PET-OMAD-S (machine-learned potential) predicts that niobium digermanide (space group Cmcm) has an E_form of -0.30 eV/atom. As measured, NbGe2 (P6222) has a formation enthalpy of -20.8 kcal/mol (298 K).